amorphous oxide with a metal composition of In:Ga:Zn = 2:3:1, O vacancy (charge +1) / r2SCAN (remark: not checked against measurements; a learned potential made the glass; such forms are almost never the stable ones; some sites may ionize in a larger cell; some sites aren't minima in HSE06) / standard deviation of the whole ESR pattern from In, Ga and H hyperfine splittings (mean over 28 sites) 217.7 mT / standard deviation of the whole ESR pattern from In, Ga and H hyperfine splittings (lowest of 28 sites) 11.5 mT / standard deviation of the whole ESR pattern from In, Ga and H hyperfine splittings (highest of 28 sites) 684.0 mT / scatter (1σ) of the standard deviation of the whole ESR pattern from In, Ga and H hyperfine splittings (over 28 sites) 195.7 mT
a-InGaZnO₄ (cooling rate 270 K/ps), O vacancy holding one H (charge 0; with one electron trapped on metals) / r2SCAN (remark: not checked against measurements; a learned potential made the glass; such forms are almost never the stable ones; some sites may ionize in a larger cell; some sites aren't minima in HSE06; some sites have a separate and much higher structure than the next lower charge's) / standard deviation of the whole ESR pattern from In, Ga and H hyperfine splittings (mean over 21 sites) 430.8 mT / standard deviation of the whole ESR pattern from In, Ga and H hyperfine splittings (lowest of 21 sites) 70.1 mT / standard deviation of the whole ESR pattern from In, Ga and H hyperfine splittings (highest of 21 sites) 729.2 mT / scatter (1σ) of the standard deviation of the whole ESR pattern from In, Ga and H hyperfine splittings (over 21 sites) 218.8 mT
amorphous Ga-Zn oxide (Ga:Zn = 5:1), O vacancy with two H 2.3 and 2.4 Å away (charge +1; as H2; the missing O was bonded to 3 Ga; the metals nearest to the vacant site are Ga at 1.7 Å, Ga at 2.6 Å, Ga at 2.8 Å, Ga at 2.9 Å and Ga at 3.4 Å) / r2SCAN (remark: not checked against measurements; a learned potential made the glass; this form is never the stable one in HSE06) / standard deviation of the whole ESR pattern from In, Ga and H hyperfine splittings 161.5 mT / standard deviation of the whole ESR pattern from In, Ga and H hyperfine splittings (without the nucleus that adds most) 4.7 mT / participation ratio of the spin (as a share of a cell of about 170 atoms) 0.018
amorphous indium gallium oxide with an atomic In:Ga ratio of 1:2, O vacancy holding one H (charge 0; as H on metal; the missing O was bonded to 3 Ga; nearest metals Ga at 1.6 Å, Ga at 2.2 Å, Ga at 2.6 Å, Ga at 2.8 Å and Ga at 3.1 Å) / LAK on r2SCAN geometries (remark: not checked against measurements; a learned potential made the glass; this form is never the stable one in HSE06) / standard deviation of the whole ESR pattern from In, Ga and H hyperfine splittings 185.3 mT / standard deviation of the whole ESR pattern from In, Ga and H hyperfine splittings (without the nucleus that adds most) 57.4 mT / participation ratio of the spin (as a share of a cell of about 180 atoms) 0.044
amorphous oxide with a metal composition of In:Ga:Zn = 4:2:3, O vacancy with one H 2.8 Å away (charge 0; as H on metal; the missing O was bonded to 2 In and 1 Ga; the metals nearest to the vacant site are Ga at 1.8 Å, Ga at 2.3 Å, In at 2.4 Å, Zn at 2.5 Å and In at 2.9 Å) / HSE06 on r2SCAN geometries (remark: not checked against measurements; a learned potential made the glass; it may ionize in a larger cell; this form is never the stable one in HSE06) / standard deviation of the whole ESR pattern from In, Ga and H hyperfine splittings 101.7 mT / standard deviation of the whole ESR pattern from In, Ga and H hyperfine splittings (without the nucleus that adds most) 18.1 mT / participation ratio of the spin (as a share of a cell of about 170 atoms) 0.027